compound, system, theory, remark, result
Si(111) covered by 1 ML H (one per top Si atom), "etch step Cl2(g) → Cl (on a further Si) + Cl (on its neighbour Si), with the surface's Si-Si and Si-Si parted, and Si-H formed (the first reaction of Cl2 near the Si-Si back bond of (*Si)3SiH), 1.15 nm² supercell", transition-state theory on rev-vdW-DF2//r²SCAN+rVV10, r2SCAN+rVV10 missed its lab check on barriers; another bond may react more easily, log10 of the rate per empty site in s⁻¹ for gas-phase reactant at 1 Torr crossing the barrier at 25 °C -2.2; log10 of the rate per empty site in s⁻¹ for gas-phase reactant at 1 Torr crossing the barrier at 250 °C -0.2; log10 of the rate per empty site in s⁻¹ for gas-phase reactant at 1 Torr crossing the barrier at 600 °C 1.0; log10(k/s⁻¹) from the adsorbed state at 25 °C 4.1; log10(k/s⁻¹) from the adsorbed state at 250 °C 7.5; log10(k/s⁻¹) from the adsorbed state at 600 °C 9.3
cubic In2O3, "nearest-neighbor Hf_In–F_i pair, charge +1, spin 1/2, on the In site with 6 O at a mean 2.19 Å, about C1 symmetry, nucleus: In with 6 O at 2.11 to 2.24 Å, 4.61 Å from the atom with the most spin", HSE06, "a lower, rearranged state exists", indium-115 quadrupole coupling constant eQV_zz/h 110 MHz; EFG asymmetry parameter η 0.84; net spin within the atom's Voronoi cell 0.000 electrons; PAW-sphere s spin population of the atom -0.001 electrons; atomic d spin population ρd (PAW sphere) 0.001 electrons
clean β2(2×4) reconstruction of InAs(001), "reaction H2S(g) → SH* + H* (dissociative adsorption; SH goes to the In atom and H to the As atom) at a threefold atom at the trench's edge and the dimer atom that it bears (bare In and bare As), 2.96 nm² supercell", transition-state theory on HSE06-D3(BJ)//r²SCAN+rVV10, r2SCAN+rVV10 missed its lab check on barriers, "base-10 logarithm of the per-site rate (s⁻¹, per free site) of barrier crossing from the gas at 1 Torr and 400 °C 2.5; base-10 logarithm of the per-site rate (s⁻¹, per free site) of barrier crossing from the gas at 1 Torr and 550 °C 2.6; base-10 logarithm of the per-site rate (s⁻¹, per free site) of barrier crossing from the gas at 1 Torr and 700 °C 2.7; log10(k/s⁻¹) from the adsorbed state at 400 °C 7.3; log10(k/s⁻¹) from the adsorbed state at 550 °C 8.2; log10(k/s⁻¹) from the adsorbed state at 700 °C 8.9"
the reaction AlH(CH3)2* → AlH(CH3)* + CH3* on Al/Cu-terminated θ-CuAl2(101), -, r²SCAN+rVV10//rev-vdW-DF2, the same calculation in rev-vdW-DF2 missed its lab check; it probably has a faster way to split, activation barrier relative to the adsorbed reactant 0.17 eV; ETS relative to the gas-phase reactant -1.49 eV